Simulation summary

formula	symmetry	system	method	result
rubidium copper silver phosphide Rb<sub>3</sub>CuAg<sub>2</sub>P<sub>2</sub>	C2/m	temperature: 300	DFT-r2SCAN	four-phonon scattering fraction for heat-carrying modes at 300 K from the Boltzmann transport equation with r2SCAN 23 %; Λ at κ<sub>cum</sub>/κ<sub>L</sub> = 0.5 (r2SCAN phonon BTE, 300 K) 10.0 nm
LaSeBr	P21/c	-	r2SCAN+rVV10	four-phonon scattering fraction for heat-carrying modes at 300 K from the Boltzmann transport equation with r2SCAN 14 %; r2SCAN Boltzmann-transport lattice thermal conductivity κ<sub>l</sub> along the best-conducting direction at 300 K 1.51 W/mK